Calculated properties

At the DFT (LDA) level, AlIn$_{3}$N$_{3}$P [P3m1] (remark: without LO-TO splitting) shows an ω$_{max}$(Γ) of 710 cm-1.